Within r2SCAN meta-GGA, a dilute Sn solute in monoclinic Nb6C5 (C2/m) is found to have a heat of solution of Sn on Nb's site of 4.14 eV, a heat of solution of Sn on Nb's site at saturation of 4.14 eV and a change of volume by one atom of Sn on Nb's site of 2.2 Å³.